DFT results

C4H9N7 [P2_1/m]; r²SCAN+D3(BJ); shortest distance from H to its first shell of neighbours: 1.018 Å; longest distance from H to its first shell of neighbours: 1.081 Å
C2H4FNS [P-1], at 3 GPa; HSE06+D3 (remark: doubtful: two programs disagree under rev-vdW-DF2); shortest distance from H to its first shell of neighbours: 1.011 Å